BaSr<sub>2</sub>Ti<sub>3</sub>O<sub>9</sub> in P-3m1, No. 164
functional: DFT (r2SCAN)
remark: doubtful: the cell and its end members may not have kept one structure
ΔE<sub>mix</sub> vs. Pm-3m BaTiO<sub>3</sub> and Pm-3m SrTiO<sub>3</sub>: 4.802 meV/atom

Ba<sub>2</sub>SrTi<sub>3</sub>O<sub>9</sub> in P-3m1, No. 164
functional: rigid-ion Morse (force field)
remark: doubtful: the cell and its end members may not have kept one structure
ΔE<sub>mix</sub> vs. Pm-3m BaTiO<sub>3</sub> and Pm-3m SrTiO<sub>3</sub>: 3.330 meV/atom